Calculated properties

In1 N4 Sc1 Y2 in P2/m, -1.5% biaxial strain in the (010) plane by DFT (LDA) → strain energy 7.290 meV/atom, average in-plane normal stress (+ tensile, − compressive) -6.221 GPa
lutetium niobate in P-4m2 by DFT-PBEsol → directionally averaged hole effective mass (harmonic mean) 1.481 m_0
Cu4InAu3Sn4 in P4mm, +0.8% biaxial strain in the (001) plane by PET-OMAD-S (machine-learned potential) → strain energy 0.726 meV/atom, average in-plane normal stress (+ tensile, − compressive) 0.794 GPa
CuInO3 in R3m by DFT-r2SCAN → DOS within ~0.2 eV of E_F 0.333 states/eV per atom
Cr4 In1 O9 Tl1 in C2/m by PBE+U → formation enthalpy -1.85 eV atom⁻¹
La1 Na1 O6 Zr2 in Pmm2, at 3 GPa by DFT-PBE → theoretical bandgap energy 3.47 eV
gallium telluride in R3m by MACE-MPA-0 (machine-learned potential) (remark: doubtful: it includes the strain energy of another functional's geometry) → formation enthalpy -0.39 eV atom⁻¹; vs experiment: GaTe (C2/m): formation enthalpy = -78 kJ/mol (298 K, calorimetry)
Al3 As4 Ga2 N1 in I-4m2 by PET-OMat-S (machine-learned potential) → lowest ω_opt(Γ) (< 0 if imaginary) 62.28 1/cm
Ni3Fe in R-3m, -1% biaxial strain in the (0001) plane by DFT-PBEsol → net magnetization 1.06 μB/atom; vs experiment: unstrained Ni3Fe (Cu3Au type, Pm-3m): saturation moment per atom = 1.2 μB (0 K, ordered state)
Ta2InSnS4 in P-6m2, +1.5% uniaxial strain along [0001], other dimensions held by DFT-PBEsol → theoretical bandgap energy 0.00 eV
As2 Ga3 In1 P2 in Pmm2, +0.5% biaxial strain in the (001) plane by GLLB-SC → CBM effective mass 0.07 m_0
O3 W1 Zn1 in R-3c by DFT-PBE → formation enthalpy -1.49 eV atom⁻¹